Relaxed structures from a DFT study of interstitial Na at the threading mixed (a+c) dislocation in GaN (P63mc)

They can include metastable forms and reference structures, such as a clean host or a free molecule. Learned potentials proposed many of the starting structures, and made any amorphous part.

The defect in the dipole's cell (Ga336N336Na, charge -3), relaxed in r2SCAN:
673
Lattice="19.2073 -19.3712 2.4399 18.9034 19.3712 -3.2153 0 0 10.3674" pbc="T T T"
N 13.953 12.002 -1.913
N 17.075 11.976 -1.753
N 21.743 9.211 -1.744
N 20.246 11.975 -1.68
N 23.384 11.99 -1.747
N 22.008 14.76 -1.563
Ga 28.051 7.447 -1.499
Ga 13.773 10.157 -1.533
N 15.816 14.819 -1.547
N 18.889 14.766 -1.532
Ga 15.327 7.285 -1.373
Ga 26.468 10.16 -1.35
N 20.694 17.546 -1.337
N 17.539 17.594 -1.281
Ga 24.924 7.422 -1.194
Ga 16.938 10.113 -1.225
Ga 26.623 4.714 -1.143
Ga 18.564 7.348 -1.123
Ga 21.768 7.389 -1.072
Ga 20.145 10.129 -1.099
Ga 23.323 10.155 -1.146
Ga 15.461 12.929 -1.147
Ga 24.971 12.914 -1.144
Ga 23.503 4.656 -0.958
Ga 18.648 12.894 -1.026
Ga 21.824 12.905 -1.022
Ga 20.331 4.617 -0.926
Ga 25.418 1.937 -0.757
Ga 28.584 2.076 -0.841
Ga 17.354 15.699 -0.799
Ga 20.461 15.676 -0.835
Ga 19.118 1.832 -0.656
Ga 22.271 1.875 -0.682
Ga 32.204 1.247 -0.569
Ga 19.148 18.467 -0.6
Ga 35.385 1.015 -0.526
N 7.083 4.636 -0.279
N 32.576 4.785 -0.342
Ga 12.847 0.546 -0.135
Ga 34.173 3.781 -0.072
N 10.36 4.567 -0.114
N 8.851 7.37 -0.093
Ga 9.891 0.847 0.042
N 10.508 10.133 0.01
Ga 3.597 0.927 0.104
Ga 6.751 0.918 0.068
N 12.128 7.287 0.212
Ga 16.769 -3.792 0.297
Ga 5.455 3.701 0.281
Ga 8.663 3.67 0.337
N 29.563 4.796 0.273
N 13.748 4.387 0.424
Ga 7.209 6.468 0.438
N 27.991 7.47 0.441
N 13.781 10.069 0.463
Ga 11.935 3.583 0.562
Ga 10.431 6.414 0.628
N 15.36 7.241 0.6
N 26.423 10.184 0.595
N 12.208 -4.772 0.736
Ga 31.194 4.065 0.74
N 16.957 10.117 0.744
Ga 15.392 -6.584 0.832
N 26.598 4.692 0.799
N 18.582 7.328 0.841
N 24.903 7.42 0.752
Ga 12.095 9.189 0.846
N 23.302 10.168 0.804
N 24.924 12.949 0.804
N 15.443 12.975 0.836
N 10.657 -7.439 0.901
Ga 31.569 -6.436 0.902
N 17.127 4.493 0.919
Ga 29.614 6.597 0.896
N 21.77 7.379 0.881
N 20.145 10.136 0.859
N 18.629 12.925 0.938
N 21.792 12.934 0.932
N 20.354 4.586 1.034
N 23.512 4.634 0.992
Ga 13.688 6.293 1.028
Ga 13.848 -9.271 1.084
N 31.968 -4.494 1.141
N 28.635 2.004 1.113
Ga 28.03 9.269 1.077
Ga 13.784 11.943 1.138
N 20.399 15.718 1.12
Ga 13.845 -4.045 1.19
N 33.602 -1.62 1.212
N 25.447 1.903 1.199
Ga 15.321 9.138 1.221
N 17.246 15.74 1.156
N 7.577 -7.391 1.263
Ga 12.285 -6.581 1.347
N 9.247 -4.67 1.29
N 15.986 1.647 1.33
N 19.14 1.786 1.302
N 22.294 1.847 1.274
Ga 26.511 6.53 1.314
N 30.315 -0.56 1.375
N 35.395 1.057 1.43
N 32.241 1.318 1.371
Ga 28.201 3.83 1.39
Ga 16.966 6.392 1.413
Ga 18.527 9.202 1.449
Ga 24.894 9.247 1.363
N 19.098 18.51 1.351
Ga 10.704 -9.242 1.516
N 6.206 -4.61 1.537
N 24.162 -0.903 1.524
N 27.269 -0.789 1.458
Ga 23.375 6.485 1.52
Ga 21.733 9.227 1.488
Ga 16.975 11.982 1.469
Ga 20.192 11.977 1.546
Ga 23.369 11.99 1.489
Ga 33.56 -3.536 1.612
N 11.204 -1.987 1.57
N 21.023 -0.952 1.599
Ga 15.567 3.53 1.557
Ga 25.124 3.748 1.649
Ga 20.194 6.455 1.555
N 29.136 -3.472 1.706
N 8.08 -1.85 1.71
N 14.741 -1.369 1.687
N 17.863 -1.046 1.69
Ga 18.794 3.658 1.724
Ga 21.983 3.707 1.74
Ga 18.786 14.742 1.709
Ga 21.957 14.747 1.673
Ga 15.554 14.796 1.694
Ga 9.183 -6.506 1.804
N 22.929 -3.701 1.842
N 26.056 -3.66 1.78
N 4.937 -1.828 1.813
N 12.823 0.572 1.796
Ga 10.845 -3.822 1.865
Ga 35.225 -0.82 1.922
Ga 27.105 1.059 1.906
N 34.146 3.864 1.862
Ga 17.486 17.541 1.941
Ga 20.649 17.519 1.891
N 19.814 -3.74 1.968
Ga 32.127 -0.638 1.964
N 6.772 0.94 2.021
N 9.901 0.881 1.992
Ga 20.772 0.92 2.029
Ga 23.93 0.962 1.97
Ga 30.335 1.388 1.988
N 23.079 -14.721 2.141
N 21.584 -6.488 2.129
N 24.765 -6.467 2.059
N 28.02 -6.441 2.139
Ga 28.94 -1.666 2.132
Ga 17.641 0.844 2.074
N 3.62 0.949 2.058
N 19.916 -14.71 2.226
N 24.82 -11.976 2.23
N 23.248 -9.233 2.212
N 26.465 -9.22 2.244
N 16.741 -3.877 2.233
Ga 7.797 -3.706 2.167
Ga 25.808 -1.786 2.216
Ga 14.644 0.588 2.233
Ga 33.85 2.005 2.188
N 5.472 3.717 2.238
N 21.627 -11.98 2.267
N 20.078 -9.249 2.34
N 18.45 -6.536 2.347
Ga 4.686 -3.688 2.313
Ga 22.657 -1.833 2.293
N 8.684 3.694 2.298
N 16.79 -14.655 2.426
N 18.473 -11.969 2.446
Ga 19.512 -1.875 2.391
Ga 12.869 -1.383 2.401
Ga 9.716 -0.998 2.401
N 7.213 6.47 2.397
Ga 24.56 -4.588 2.532
Ga 27.766 -4.51 2.479
Ga 16.367 -2.03 2.512
Ga 6.547 -0.925 2.488
N 11.955 3.594 2.512
Ga 19.647 -18.432 2.607
N 16.931 -9.256 2.62
Ga 21.428 -4.622 2.62
Ga 3.391 -0.916 2.556
N 31.079 3.785 2.554
N 10.453 6.415 2.593
Ga 11.561 1.71 2.714
Ga 8.393 1.823 2.74
Ga 5.23 1.855 2.745
Ga 21.492 -15.675 2.761
N 15.338 -11.935 2.774
Ga 23.208 -7.375 2.771
Ga 26.413 -7.331 2.772
N 15.332 -6.559 2.77
N 31.375 -6.579 2.82
Ga 18.355 -4.682 2.827
Ga 2.071 1.856 2.792
N 29.551 6.543 2.833
N 12.093 9.167 2.813
Ga 18.355 -15.66 2.89
Ga 23.225 -12.903 2.851
Ga 21.688 -10.152 2.916
Ga 24.865 -10.125 2.864
Ga 20.067 -7.412 2.917
Ga 7.1 4.612 2.946
Ga 32.682 4.688 2.904
Ga 20.066 -12.913 2.958
Ga 28.077 -10.131 2.975
N 13.788 -9.24 3.023
Ga 29.633 -7.354 3.038
N 13.721 -3.775 3.009
N 13.748 6.293 3.006
N 27.982 9.243 3.017
Ga 18.547 -10.164 3.118
Ga 31.524 -4.593 3.128
Ga 10.359 4.535 3.099
Ga 8.835 7.363 3.13
N 13.709 12.038 3.107
Ga 16.94 -12.887 3.205
N 12.21 -11.895 3.218
Ga 16.959 -7.441 3.228
N 15.364 9.15 3.171
N 12.219 -6.525 3.286
Ga 15.306 -4.722 3.324
N 28.105 3.745 3.328
N 26.458 6.49 3.257
N 24.87 9.232 3.308
Ga 10.44 10.135 3.267
N 17.001 6.372 3.375
Ga 12.078 7.3 3.43
N 18.553 9.199 3.409
N 21.734 9.218 3.44
N 16.987 12.009 3.428
N 23.369 11.994 3.437
Ga 15.414 -10.145 3.46
N 10.646 -9.207 3.457
N 33.292 -3.526 3.525
N 15.544 3.521 3.508
Ga 29.705 4.741 3.518
N 20.193 6.431 3.511
N 23.346 6.455 3.469
N 20.207 11.989 3.502
Ga 13.835 -12.807 3.622
N 25.063 3.699 3.594
N 21.975 14.764 3.624
Ga 13.84 -7.447 3.68
N 9.121 -6.462 3.747
N 18.767 3.623 3.683
N 21.94 3.666 3.694
Ga 13.784 4.439 3.662
Ga 28.05 7.445 3.685
Ga 13.693 10.131 3.67
N 18.802 14.776 3.664
N 15.547 14.922 3.655
N 10.744 -3.737 3.799
Ga 15.318 7.304 3.829
Ga 26.465 10.16 3.834
N 20.681 17.546 3.845
Ga 12.271 -10.112 3.886
N 35.156 -0.807 3.864
N 32.118 -0.631 3.902
N 23.867 0.916 3.925
N 27.047 1.009 3.862
N 30.282 1.305 3.927
N 17.523 17.597 3.893
Ga 12.357 -4.726 3.984
N 17.595 0.798 4.024
N 20.719 0.871 3.982
Ga 26.624 4.711 4.04
Ga 24.923 7.422 3.989
Ga 16.906 10.133 3.974
Ga 23.317 10.158 4.038
Ga 24.962 12.915 4.039
Ga 10.72 -7.419 4.147
N 7.727 -3.656 4.112
N 28.882 -1.701 4.093
N 33.847 2.074 4.136
Ga 17.088 4.563 4.134
Ga 18.556 7.359 4.062
Ga 21.765 7.392 4.111
Ga 20.133 10.138 4.087
Ga 15.371 13.001 4.088
N 22.591 -1.882 4.247
N 25.738 -1.828 4.174
N 14.607 0.554 4.166
Ga 23.504 4.654 4.225
Ga 18.598 12.902 4.182
Ga 21.803 12.907 4.162
N 4.627 -3.645 4.263
N 19.452 -1.932 4.345
N 12.817 -1.319 4.335
Ga 28.591 2.063 4.344
Ga 20.33 4.621 4.258
Ga 20.415 15.677 4.348
N 27.594 -4.602 4.437
Ga 33.509 -1.794 4.44
N 6.489 -0.878 4.443
N 9.656 -0.947 4.359
Ga 25.424 1.926 4.425
Ga 17.224 15.709 4.369
Ga 7.596 -7.39 4.506
Ga 9.273 -4.693 4.536
N 24.475 -4.636 4.486
N 16.361 -2.112 4.461
N 3.339 -0.871 4.509
Ga 19.117 1.835 4.528
Ga 22.271 1.877 4.501
N 19.665 -18.404 4.563
N 21.349 -4.671 4.569
Ga 30.303 -0.583 4.631
Ga 32.203 1.212 4.606
Ga 15.968 1.735 4.551
Ga 19.135 18.463 4.582
N 21.503 -15.655 4.714
N 23.149 -7.405 4.723
N 26.342 -7.38 4.731
Ga 27.27 -0.787 4.686
Ga 35.358 0.973 4.651
N 11.498 1.786 4.67
N 2.023 1.897 4.745
N 5.187 1.896 4.699
N 8.352 1.866 4.695
N 18.356 -15.63 4.838
N 23.22 -12.896 4.804
N 24.842 -10.14 4.821
N 18.261 -4.746 4.769
Ga 6.186 -4.623 4.776
N 30.692 -4.593 4.82
Ga 11.152 -2.07 4.805
Ga 21.007 -0.914 4.827
Ga 24.152 -0.876 4.754
N 32.579 4.781 4.84
N 20.05 -12.901 4.906
N 21.655 -10.159 4.866
N 28.055 -10.166 4.942
N 20.001 -7.439 4.863
Ga 29.109 -3.523 4.902
Ga 8.045 -1.88 4.939
Ga 14.717 -1.277 4.926
Ga 17.848 -0.98 4.913
N 7.083 4.64 4.908
N 29.52 -7.44 4.969
Ga 26.036 -3.633 5.014
Ga 4.9 -1.85 5.043
Ga 12.846 0.548 5.05
N 16.908 -12.865 5.145
N 18.501 -10.168 5.062
Ga 22.91 -3.671 5.076
Ga 34.17 3.766 5.109
N 10.351 4.56 5.069
N 8.854 7.391 5.098
N 16.878 -7.476 5.169
Ga 19.803 -3.701 5.204
Ga 9.889 0.847 5.225
N 10.511 10.219 5.235
Ga 18.124 -17.491 5.324
Ga 24.736 -6.438 5.284
N 15.177 -4.814 5.261
Ga 3.592 0.926 5.288
Ga 6.748 0.917 5.252
Ga 23.112 -14.748 5.371
N 15.354 -10.162 5.401
Ga 23.254 -9.219 5.444
Ga 21.581 -6.462 5.362
Ga 27.921 -6.393 5.354
N 12.101 7.262 5.398
Ga 19.963 -14.75 5.463
Ga 21.657 -11.991 5.501
Ga 24.83 -11.98 5.457
Ga 26.447 -9.202 5.466
Ga 16.763 -3.791 5.482
Ga 5.454 3.702 5.466
Ga 8.659 3.667 5.521
N 29.567 4.795 5.455
N 13.749 9.94 5.549
N 13.771 -12.837 5.56
Ga 20.105 -9.241 5.577
N 13.76 -7.484 5.619
Ga 18.471 -6.508 5.588
Ga 31.095 -6.446 5.618
N 13.747 4.384 5.609
Ga 7.211 6.479 5.624
N 27.993 7.469 5.624
Ga 16.861 -14.712 5.667
Ga 18.524 -11.99 5.686
Ga 11.933 3.585 5.744
N 12.208 -10.139 5.825
Ga 10.42 6.407 5.815
N 15.366 7.231 5.792
N 26.425 10.182 5.778
Ga 16.979 -9.267 5.862
N 12.204 -4.772 5.921
Ga 31.199 4.061 5.921
N 24.903 7.42 5.935
N 16.947 10.126 5.935
Ga 15.405 -11.973 6.016
Ga 15.388 -6.584 6.016
N 26.597 4.695 5.981
N 18.582 7.33 6.023
Ga 12.109 9.19 6.027
N 20.147 10.134 6.042
N 23.303 10.166 5.988
N 24.931 12.948 5.987
N 15.616 13.124 5.977
N 10.653 -7.439 6.085
N 17.129 4.488 6.103
Ga 29.616 6.596 6.079
N 21.771 7.377 6.064
N 18.671 12.927 6.132
N 21.809 12.933 6.113
N 20.353 4.586 6.217
N 23.511 4.635 6.175
Ga 13.686 6.298 6.205
Na 13.504 12.187 6.165
Ga 13.846 -9.272 6.268
N 28.634 2.013 6.296
Ga 28.032 9.268 6.261
N 20.42 15.725 6.298
N 17.3 15.803 6.318
N 7.571 -7.39 6.448
Ga 13.841 -4.045 6.375
N 33.587 -1.606 6.404
N 25.445 1.905 6.38
Ga 15.274 9.171 6.383
Ga 12.278 -11.937 6.461
Ga 12.282 -6.582 6.531
N 9.241 -4.669 6.474
N 32.234 1.349 6.543
N 15.986 1.646 6.514
N 19.14 1.785 6.485
N 22.293 1.848 6.457
Ga 26.511 6.531 6.497
Ga 24.896 9.246 6.546
N 19.123 18.528 6.535
N 27.263 -0.783 6.628
N 30.309 -0.534 6.562
N 35.391 1.072 6.605
Ga 28.201 3.837 6.571
Ga 16.965 6.391 6.593
Ga 18.519 9.207 6.626
Ga 16.965 12.008 6.642
Ga 10.701 -9.243 6.7
N 6.192 -4.609 6.722
N 24.161 -0.9 6.706
Ga 15.566 3.53 6.739
Ga 20.193 6.456 6.737
Ga 23.375 6.485 6.703
Ga 21.734 9.224 6.671
Ga 20.212 11.974 6.731
Ga 23.378 11.988 6.671
N 11.202 -1.986 6.753
N 21.023 -0.952 6.782
Ga 25.124 3.751 6.831
Ga 30.921 -4.157 6.869
N 29.101 -3.419 6.854
N 8.076 -1.85 6.894
N 14.74 -1.369 6.87
N 17.863 -1.047 6.874
Ga 18.794 3.657 6.907
Ga 21.983 3.708 6.924
Ga 21.968 14.747 6.852
Ga 15.679 14.805 6.869
Ga 18.808 14.752 6.872
Ga 9.179 -6.506 6.987
Ga 10.841 -3.821 7.049
N 22.93 -3.697 7.028
N 26.065 -3.643 6.971
Ga 33.217 -3.45 6.987
N 4.93 -1.828 6.996
N 12.822 0.573 6.98
N 34.147 3.87 7.045
Ga 35.216 -0.809 7.075
Ga 32.124 -0.604 7.137
Ga 27.101 1.069 7.083
Ga 20.662 17.523 7.073
Ga 17.521 17.567 7.124
N 24.736 -6.461 7.242
N 19.813 -3.74 7.153
N 3.618 0.95 7.242
N 6.771 0.942 7.205
N 9.899 0.883 7.176
Ga 20.772 0.92 7.213
Ga 23.928 0.965 7.154
Ga 30.339 1.421 7.174
N 18.072 -17.448 7.275
N 23.076 -14.723 7.325
N 21.573 -6.487 7.313
N 27.913 -6.393 7.309
Ga 28.921 -1.595 7.324
Ga 17.641 0.844 7.258
N 19.91 -14.718 7.41
N 24.818 -11.975 7.415
N 23.243 -9.233 7.398
N 26.457 -9.21 7.429
N 16.74 -3.877 7.417
Ga 7.789 -3.706 7.35
Ga 25.802 -1.773 7.406
Ga 14.644 0.588 7.417
Ga 33.851 2.013 7.372
N 5.476 3.724 7.423
N 21.624 -11.983 7.451
N 20.075 -9.251 7.524
N 18.446 -6.537 7.531
N 30.958 -6.007 7.479
Ga 4.668 -3.688 7.496
Ga 22.656 -1.83 7.478
N 8.686 3.7 7.484
N 16.786 -14.663 7.61
N 18.471 -11.973 7.63
Ga 19.511 -1.874 7.576
Ga 12.867 -1.382 7.584
Ga 9.713 -0.996 7.584
N 7.229 6.491 7.583
Ga 24.564 -4.583 7.716
Ga 27.752 -4.499 7.693
Ga 16.367 -2.03 7.696
Ga 3.384 -0.916 7.739
Ga 6.543 -0.924 7.672
N 11.954 3.598 7.697
N 31.077 3.792 7.737
Ga 19.635 -18.444 7.792
N 16.93 -9.258 7.804
Ga 21.428 -4.621 7.805
N 10.462 6.429 7.783
Ga 21.488 -15.679 7.945
Ga 11.56 1.713 7.898
Ga 8.393 1.827 7.924
Ga 5.23 1.859 7.928
Ga 23.224 -12.904 8.036
N 15.338 -11.938 7.958
Ga 24.865 -10.123 8.048
Ga 23.195 -7.373 7.957
Ga 26.382 -7.324 7.965
N 15.331 -6.56 7.954
Ga 18.354 -4.682 8.011
Ga 2.069 1.856 7.974
N 29.553 6.546 8.016
N 12.153 9.191 8.013
Ga 18.348 -15.674 8.072
Ga 20.064 -12.918 8.141
Ga 21.686 -10.154 8.1
Ga 20.062 -7.412 8.101
Ga 7.106 4.625 8.128
Ga 32.682 4.691 8.088
Ga 28.089 -10.09 8.169
N 13.789 -9.241 8.207
Ga 29.653 -7.161 8.159
N 13.722 -3.776 8.194
N 13.749 6.289 8.187
N 27.984 9.244 8.2
Ga 18.545 -10.167 8.302
Ga 10.362 4.545 8.285
Ga 8.858 7.399 8.31
Ga 16.939 -12.893 8.388
N 12.212 -11.897 8.401
Ga 16.957 -7.443 8.412
N 26.459 6.492 8.441
N 15.382 9.126 8.366
Ga 10.531 10.226 8.408
N 12.219 -6.526 8.47
Ga 15.307 -4.723 8.508
N 28.105 3.754 8.509
N 24.874 9.231 8.492
Ga 15.414 -10.148 8.644
N 10.647 -9.208 8.64
N 17.009 6.361 8.559
Ga 12.092 7.317 8.606
N 18.574 9.181 8.588
N 15.542 3.519 8.691
Ga 29.705 4.746 8.703
N 20.198 6.424 8.694
N 23.349 6.455 8.652
Ga 13.837 -12.811 8.805
N 25.061 3.705 8.777
Ga 13.779 4.436 8.84
Ga 13.841 -7.448 8.863
N 9.124 -6.463 8.93
N 18.769 3.619 8.867
N 21.941 3.664 8.878
N 10.746 -3.738 8.983
N 33.371 -3.42 8.977
N 35.221 -0.741 9.029
N 27.035 1.033 9.039
Ga 12.272 -10.114 9.07
N 32.133 -0.584 9.08
N 23.867 0.917 9.11
N 30.289 1.342 9.116
Ga 12.357 -4.728 9.167
N 17.596 0.796 9.208
N 20.72 0.869 9.166
Ga 10.722 -7.421 9.33
N 7.731 -3.656 9.295
N 28.85 -1.609 9.265
N 14.608 0.552 9.35
N 33.855 2.092 9.324
Ga 17.089 4.556 9.316
N 4.635 -3.644 9.445
N 22.597 -1.883 9.431
N 25.746 -1.821 9.361
N 19.456 -1.933 9.529
N 12.818 -1.32 9.518
N 9.659 -0.947 9.542
N 27.733 -4.55 9.647
N 16.363 -2.113 9.645
Ga 33.612 -1.623 9.643
N 6.494 -0.877 9.626
N 19.661 -18.405 9.746
Ga 7.601 -7.391 9.689
Ga 9.275 -4.693 9.719
N 24.525 -4.628 9.669
Ga 31.606 -3.853 9.736
N 3.349 -0.868 9.692
Ga 15.969 1.734 9.734
N 21.37 -4.669 9.754
Ga 30.303 -0.543 9.811
N 21.505 -15.653 9.898
N 23.18 -7.394 9.911
N 26.426 -7.344 9.932
Ga 24.154 -0.877 9.94
Ga 27.254 -0.749 9.884
N 11.501 1.787 9.854
N 2.032 1.903 9.927
N 5.191 1.896 9.882
N 8.356 1.868 9.879
N 18.357 -15.626 10.019
N 23.229 -12.889 9.989
N 21.666 -10.154 10.05
N 24.866 -10.123 10.006
N 20.014 -7.436 10.048
N 18.27 -4.745 9.953
Ga 6.192 -4.624 9.958
Ga 11.154 -2.07 9.989
Ga 21.011 -0.916 10.012
N 20.055 -12.898 10.089
N 28.111 -10.104 10.132
Ga 8.048 -1.881 10.122
Ga 14.719 -1.278 10.109
Ga 17.85 -0.982 10.097
N 18.506 -10.166 10.245
N 29.817 -7.235 10.188
Ga 26.098 -3.627 10.201
Ga 29.219 -3.401 10.155
Ga 4.907 -1.85 10.225
N 16.91 -12.863 10.329
Ga 22.938 -3.673 10.258
N 16.884 -7.474 10.353
N 15.182 -4.814 10.444
Ga 19.815 -3.703 10.387
Ga 18.122 -17.487 10.503
Ga 21.599 -6.46 10.545
Ga 24.781 -6.429 10.47
Ga 28.063 -6.364 10.545
Ga 19.965 -14.748 10.645
Ga 23.115 -14.744 10.555
Ga 24.84 -11.968 10.641
N 15.357 -10.161 10.584
Ga 23.268 -9.213 10.627
N 13.772 -12.835 10.743
Ga 21.662 -11.986 10.684
Ga 26.477 -9.18 10.652
Ga 20.111 -9.239 10.76
N 13.764 -7.483 10.802
Ga 18.479 -6.508 10.772
Ga 16.863 -14.709 10.85
Ga 18.527 -11.988 10.869
N 12.21 -10.138 11.008
Ga 16.982 -9.266 11.046
Ga 15.407 -11.972 11.199
Ga 12.28 -11.935 11.644
N 18.091 -17.426 12.457
